According to DFT-r2SCAN, Ba substituting for Sr in tausonite (strontium titanate) (remark: this charge state isn't settled) has a net atomic charge of Ba from Bader analysis, defect charge state +2 of 1.57 e.